We ran rSCAN on Nb2VRh (P4/mmm) and found that its cell volume per atom is 15.7 Å3/atom.
We ran DFT (PBEsol) on In₂AlGaTe₂Se₂ (P1) and found that its cell volume per atom is 27.6 Å3/atom.
We ran r2SCAN+SOC on TaMoRuPt (Ama2) and found that its cell volume per atom is 15.6 Å3/atom.
When Sr₂Pt₃Sn (R-3m) is calculated with r2SCAN+D3(BJ)-ATM+SOC, the cell volume per atom is 21.1 Å3/atom.